First-principles data

single gas-phase pair of neutral Br and Tl atoms, lowest-energy state found, with respect to the isolated atoms by scalar-relativistic LDA (remark: not checked against measurements) => interatomic potential energy U(r) at r = 0.35 Å 9678.1 eV, interatomic potential energy U(r) at r = 0.4 Å 6683.8 eV, interatomic potential energy U(r) at r = 0.45 Å 4713.0 eV, interatomic potential energy U(r) at r = 0.5 Å 3353.8 eV, interatomic potential energy U(r) at r = 0.6 Å 1799.1 eV, interatomic potential energy U(r) at r = 0.7 Å 1045.0 eV
gaseous (benzene)(1,3-cyclohexadiene)ruthenium (Ru(C6H6)(chd)), Ru atom (bonded to 10 C), isolated molecular species by r²SCAN ΔSCF on r²SCAN+rVV10 geometries (remark: its lab check passed, but lacked some of these elements; less sure for a transition metal in a compound) => core-level Ru 3d5/2 binding-energy shift (relative to Ru bonded to 10 C in gaseous RuCp2) -0.42 eV, initial-state part of the Ru 3d5/2 shift (relative to Ru bonded to 10 C in gaseous RuCp2) -0.01 eV, final-state (screening) part of the Ru 3d5/2 shift (relative to Ru bonded to 10 C in gaseous RuCp2) -0.41 eV
Cu(vtms) adsorbed on Cu(111), vtms: vinyltrimethylsilane, SiC5H12 by optB88-vdW//rev-vdW-DF2 (remark: the same calculation in rev-vdW-DF2 missed its lab check) => formation energy w.r.t. Cu(s) + CH<sub>4</sub>(g) + SiH<sub>4</sub>(g) + H<sub>2</sub>(g) 2.45 eV
SiClF<sub>3</sub>* → SiClF<sub>2</sub>* + F* on the Si-terminated C54-TiSi<sub>2</sub>(111) surface by rev-vdW-DF2 (remark: not checked against measurements) => ΔE<sub>rxn</sub> (species adsorbed separately) -0.21 eV
amorphous In-Ga-Zn-O (In:Ga:Zn = 1:4:1), O atom (bonded to 3 Ga; 3.67 Å from the defect) at interstitial H (charge -1; as a hydroxyl; nearest metals Ga at 2.4 Å, Ga at 2.4 Å, Ga at 2.4 Å, Ga at 2.5 Å and Ga at 2.8 Å) by HSE06 on r²SCAN geometries (remark: such values missed their lab check; a learned potential made the glass; it may ionize in a larger cell; metals trap two of the electrons, and in HSE06 such forms are almost never as stable as charge +1) => ¹⁷O NMR quadrupolar coupling parameter C_Q 5.61 MHz
otherwise H-terminated 4H-SiC(0001) with bilayer steps, reaction CH3* + H* → CH4(g) (recombinative desorption) at two neighbouring atoms of a step's edge (C-CH3 and C-H), surface cell area 2.62 nm² by r²SCAN+rVV10 (remark: this method missed its lab check on barriers; a higher saddle may lie on the way; a spin crossing wasn't calculated; the saddle covers only part of the step) => reaction barrier 3.47 eV
amorphous HfO<sub>2</sub> with 6.7 F/nm², reaction Hf* + 4 F* + 4 Si(CH3)3(OCH3)(g) → Hf vacancy + Hf(OCH3)4(g) + 4 SiF(CH3)3(g) at a top Hf atom (originally bonded to 5 F and 1 O), surface unit cell of 1.19 nm² by rev-vdW-DF2//r²SCAN+rVV10 (remark: r2SCAN+rVV10 missed its lab check on which materials etch; one patch of a glass that a learned potential made; the surface is metastable, as it has a lower form) => energy change of the overall reaction per etched atom 3.17 eV
α-cristobalite SiO2(101) with 4.9 single silanols per nm², reaction O-H* + SiH2(NEt2)2 → O-SiH(NEt2)2* + H2 (first ligand exchange), 1.63 nm² cell by RPBE//r²SCAN+rVV10 (remark: r2SCAN+rVV10 missed its lab check on barriers) => barrier height ΔE‡ referenced to the adsorbed reactant state 1.47 eV, ΔE‡ relative to separated reactants 1.68 eV, reverse barrier from the adsorbed products 2.03 eV, overall energy barrier including desorption (largest rise from any state to a subsequent one) 1.68 eV
free-standing (111) slab of monoclinic (P21/c) ZrO<sub>2</sub> with 5 cation layers, H<sub>2</sub>O adsorbed on both faces, 5 per 49 Å² on each by r²SCAN+rVV10 (remark: not checked against measurements; some molecules are loosely bound and turn easily; sensitive to the arrangement of H; the k-mesh can miss a band edge) => mean IE of the two faces 5.53 eV, E<sub>ea</sub> averaged over the two sides 1.21 eV, calculated band-gap energy (counting any surface states) 4.31 eV
Si (001) (2×1 phase, H-capped elsewhere), band of the wag of BH2 bonded to two Si (one mode per cell) at the reacting site after the step B2H6(g) → BH3* + BH3(g) (at the two atoms of one dimer (bare Si and bare Si)), 2.4 nm² supercell by r²SCAN+rVV10 (remark: the product may have lower forms) => harmonic vibrational wavenumber ν̃ 763 cm-1
RhH(PF<sub>3</sub>)<sub>4</sub>* → RhH(PF<sub>3</sub>)<sub>3</sub>* + PF<sub>3</sub>* on Al/Rh-terminated RhAl(110) by harmonic transition-state theory on r²SCAN+rVV10//rev-vdW-DF2 (remark: the same calculation in rev-vdW-DF2 missed its lab check on barriers) => log10 k<sub>fwd</sub> (s⁻¹) at 200 °C 6.7, log10 k<sub>fwd</sub> (s⁻¹) at 300 °C 7.9, log10 k<sub>fwd</sub> (s⁻¹) at 400 °C 8.6, common logarithm of the rate constant of the back reaction in s⁻¹ per site, at 300 °C and unit coverages -22.9, log10 of the probability of reaction per surface impingement from the gas at 300 °C -3.9
wurtzite-type AlN with yttrium substituted on 16.7% of the cation sites, (0001)-oriented film at 0% epitaxial strain, biaxial, one Al<sub>40</sub>Y<sub>8</sub>N<sub>48</sub> special quasirandom structure, uniform switching through the hexagonal layered (h-BN-type) phase by r2SCAN (remark: not checked against measurements) => ferroelectric switching energy barrier 402.1 meV per formula unit, total energy change on polarization reversal with the dopant configuration frozen 5.1 meV per formula unit
gaseous MeSO3H, name: methanesulfonic acid by ωB97X-D3(BJ) => d(C-H) 1.089 Å, C–S distance 1.763 Å, length of the shortest S-O bond 1.432 Å, max. S-O bond distance 1.599 Å, d(O-H) 0.967 Å
GaN in the NaCl (B1) structure containing 25% calcium and 12.5% tantalum on the metal sites, zero pressure, one Ga<sub>30</sub>Ca<sub>12</sub>Ta<sub>6</sub>N<sub>48</sub> SQS by HSE06 on r²SCAN+rVV10 geometries (remark: this method missed its lab check) => calculated band-gap energy (counting any defect levels) 2.53 eV
Pt (Fm-3m), glide on (001) with slip vector 1/2[110] by PBEsol on r²SCAN geometries (remark: not checked against measurements) => γ<sub>usf</sub> with in-plane atomic positions held fixed and relaxation along the plane normal 632 mJ/m²
clean (100)-oriented TiN surface, reaction Mo(PhEt)2 → C16H19Mo* + H* (by C-H scission, on the surface's metal atoms; Mo(PhEt)2 = bis(ethylbenzene)molybdenum) at a full inhibitor layer of pyridine (bound by pyridine → C5H4N* + ½ H2; 4.5 per nm²), less one molecule per cell,, 1.78 nm² surface unit cell, gas-phase pressure of 10 Pa by transition-state theory on optB88-vdW//r²SCAN+rVV10 (remark: not checked against measurements; a structure isn't fully relaxed; an unconfirmed saddle; with estimated vibrations) => log10 γ (γ = reaction probability per collision) at 250 °C -17.5
the gas-phase dissociation SiH2Br2 → SiHBr2 + H by CCSD(T)//ωB97X-D3(BJ) (remark: not checked against measurements) => bond dissociation energy D_0 3.82 eV
the reaction Al(N(CH3)2)(Me-amd)* → Al(Me-amd)* + N(CH3)2* on Al/Sc-terminated Al3Sc(111), Me-amd: N,N'-dimethylacetamidinate by harmonic transition-state theory on r²SCAN+rVV10//rev-vdW-DF2 (remark: the same calculation in rev-vdW-DF2 missed its lab check on barriers) => log10 k<sub>fwd</sub> (s⁻¹) at 200 °C 0.2, log10 k<sub>fwd</sub> (s⁻¹) at 300 °C 2.4, log10 k<sub>fwd</sub> (s⁻¹) at 400 °C 3.9, common logarithm of the rate constant of the back reaction in s⁻¹ per site, at 300 °C and unit coverages 8.3
reaction of adsorbed cyclo[C(CC)CHCHCCHCH] with adsorbed O to adsorbed cyclo[C(CC)CCHCCHCH] and OH on Ru(10-11) by rev-vdW-DF2 (remark: this method missed its lab check) => transition-state energy relative to the separately adsorbed reactants 1.82 eV
non-crystalline InGaZnO<sub>4</sub>, Ga atom (bonded to 4 O; 3.57 Å from the defect) at interstitial H (charge -1; as a hydroxyl; nearest metals In at 2.6 Å, Zn at 2.6 Å, Ga at 2.7 Å, Ga at 2.8 Å and In at 3.0 Å) by r2SCAN (remark: not checked against measurements; a learned potential made the glass; metals trap two of the electrons, and in HSE06 such forms are almost never as stable as charge +1; includes a lasting rearrangement of the glass; without the cell's charged background, about 0.2 eV higher per unit of positive charge; with the core hole its sign may differ) => initial-state Ga 1s core-level binding energy shift relative to the Ga average in the defect-free film -0.44 eV, defect-induced initial-state shift in the Ga 1s binding energy of the same atom -0.12 eV
amorphous Al<sub>2</sub>O<sub>3</sub> surface with an OH density of 7.2 nm⁻², reaction O-H* + MoCl5 → O-MoCl4* + HCl at a full inhibitor layer of 1,2,4-triazole (bound by triazole + OH* → C2H2N3* + H2O; 2.7 per nm²), 1.11 nm² surface unit cell, gas-phase pressure of 10 Pa by transition-state theory on HSE06-D3(BJ)//r²SCAN+rVV10 (remark: not checked against measurements; one patch of a glass that a learned potential made; the slab has a lower form; with estimated vibrations) => Arrhenius parameter E<sub>a</sub> for the rate constant from the adsorbed state at 400 °C 1.25 eV, decadic logarithm of the rate coefficient in s⁻¹ for reaction out of the adsorbed state at 400 °C 3.8, log10 of the rate constant of the reverse reaction in s⁻¹ at 400 °C 7.2, log10 γ (γ = reaction probability per collision) at 400 °C -0.9
bare molybdenum(110), diethylzinc adsorbed on a full inhibitor layer of aniline (bound by aniline → C6H6N* + ½ H2; 2.6 per nm²), 1.54 nm² surface unit cell, gas-phase pressure of 10 Pa by transition-state theory on rev-vdW-DF2//r²SCAN+rVV10 (remark: not checked against measurements; its electronic state is in doubt; with estimated vibrations) => base-10 logarithm of the equilibrium fractional coverage of the intact adsorbate at 250 °C, without reactions -8.7
CHC(ads) → C2(ads) + H(ads) on CoSi<sub>2</sub>(110) with mixed Co/Si termination by optB88-vdW//rev-vdW-DF2 (remark: not checked against measurements) => ΔE<sub>rxn</sub> (species adsorbed separately) 0.41 eV
amorphous gallium zinc oxide with an atomic Ga:Zn ratio of 5:1, O atom (bonded to 1 Ga and 2 Zn; to 1 Ga and 3 Zn without the defect; 2.94 Å from the defect) at an O vacancy (charge 0; the missing O was bonded to 2 Ga and 2 Zn; nearest metals Zn at 1.6 Å, Ga at 1.6 Å, Zn at 2.2 Å, Ga at 2.3 Å and Ga at 3.2 Å) by LAK on r²SCAN geometries (remark: such values missed their lab check; a learned potential made the glass) => ¹⁷O NMR quadrupolar coupling parameter C_Q 4.03 MHz
model 2 of the a-HfO<sub>2</sub>/a-SiO<sub>2</sub> interface with a nearby oxygen vacancy, 1.0 Å into the amorphous HfO2 from interface 1, total charge +1, reaction: H in the O vacancy → the vacancy + H on a nearby anion by r2SCAN (remark: one path at one site in one model; only H's modes are counted; not checked against measurements) => zero-point energy correction to the forward activation energy, with hydrogen -0.048 eV, ΔE<sub>ZPE</sub>‡ (forward, D) -0.034 eV, change in reverse barrier height due to zero-point energy, H case -0.159 eV, ZPE(transition state) − ZPE(final state) for deuterium -0.113 eV, zero-point vibrational energy (ZPVE) correction to the energy of reaction, with H 0.111 eV, ΔE<sub>ZPE</sub> (reaction, D) 0.079 eV
single gas-phase pair of neutral Si and Tl atoms, lowest unrestricted SCF solution located by scalar-relativistic r²SCAN => ⟨S²⟩(R = 0.25 Å) 0.76, ⟨S²⟩(R = 0.3 Å) 0.75, ⟨S²⟩(R = 0.35 Å) 0.75, ⟨S²⟩(R = 0.4 Å) 0.75, ⟨S²⟩(R = 0.45 Å) 0.75, ⟨S²⟩(R = 0.5 Å) 0.75
gaseous Mo(iPrCp)H2, name: dihydrido(isopropylcyclopentadienyl)molybdenum by binary-encounter-Bethe (BEB) theory on Hartree-Fock orbitals with an ωB97M-V threshold (remark: not checked against measurements; Hartree-Fock's electronic state may differ from DFT's) => σ<sub>ion</sub> (total, electron impact, 50 eV) 22.5 Å², σ<sub>ion</sub> (total, electron impact, 70 eV) 23.7 Å², σ<sub>ion</sub> (total, electron impact, 100 eV) 23.0 Å², σ<sub>ion</sub> (total, electron impact, 200 eV) 18.2 Å², σ<sub>ion</sub> (total, electron impact, 500 eV) 10.7 Å², σ<sub>ion</sub> (total, electron impact, 1000 eV) 6.47 Å²
attack of HF<sub>2</sub>⁻, accompanied by NH<sub>4</sub>⁺, that cleaves the Ge–Si bond of GeH<sub>2</sub>(SiH<sub>3</sub>)-SiH<sub>3</sub> (a molecular model of SiGe) in water, extra explicit H2O: 3, etchant: 1 mol/L, preassociated, pathway: direct, no adduct by ωB97M-V/SMD//B3LYP-D4 (remark: this method missed its lab check) => ΔE<sub>el</sub>(separated reactants → reactant complex) -24.8 kJ/mol, electronic energy of the transition state relative to the separated reactants (Ge-F forms, Ge-Si breaks and H transfer) 117.0 kJ/mol, relative electronic energy of the product complex (separated reactants set to zero) -29.1 kJ/mol
Ta–ligand bond scission (Ta(N(CH<sub>3</sub>)<sub>2</sub>)(NH)* → Ta(NH)* + N(CH<sub>3</sub>)<sub>2</sub>*) on the N termination of ε-TaN(10-11) by rev-vdW-DF2 => length of the breaking Ta-N bond in the transition state 3.08 Å, magnitude of the imaginary vibrational wavenumber at the saddle point, slab kept rigid 113 cm-1, net Bader charge on the adsorbate in the activated complex -0.72 e, change in forward activation energy on including zero-point energy -0.02 eV
c-BN, oxygen interstitial, q = +1, S = 1/2, n<sub>def</sub> = 1 × 10²⁰ cm⁻³, no scattering by free electrons or holes by PBEsol (partly with r²SCAN force constants) + T-matrix and Boltzmann transport (remark: the same calculation in r2SCAN missed its lab check on dopants that give free carriers; the defect's scattering is probably a little low; leaves out scattering by the defect's spin or reorientation; from a small supercell, whose images affect the defect strongly) => mean inverse phonon lifetime at 3 THz from defect-induced force-constant changes alone 0.11 ns⁻¹, mean inverse phonon lifetime at 4 THz from defect-induced force-constant changes alone 0.38 ns⁻¹, mean inverse phonon lifetime at 6 THz from defect-induced force-constant changes alone 2.5 ns⁻¹, mean inverse phonon lifetime at 8 THz from defect-induced force-constant changes alone 12 ns⁻¹, mean inverse phonon lifetime at 12 THz from defect-induced force-constant changes alone 96 ns⁻¹, mean inverse phonon lifetime at 16 THz from defect-induced force-constant changes alone 81 ns⁻¹
amorphous In-Ga-Zn oxide (In:Ga:Zn = 1:1:4), Zn atom (bonded to 5 O at 1.98 to 2.25 Å), defect-free, quenched sample 4 by LAK on r²SCAN geometries (remark: such values missed their lab check; a learned potential made the glass) => C_Q(⁶⁷Zn) 30.2 MHz
H_O (one H on an O site) in amorphous In-Ga-Zn oxide with In:Ga:Zn = 1:3:6, E<sub>F</sub> − E<sub>CBM</sub> = 0, vs. ½O<sub>2</sub> and ½H<sub>2</sub> by HISS (remark: a learned potential made the glass; not checked against measurements; some of its traps are shallow in r2SCAN, and may ionise in a larger cell) => formation energy spread (1σ) over sites at charge -1 0.41 eV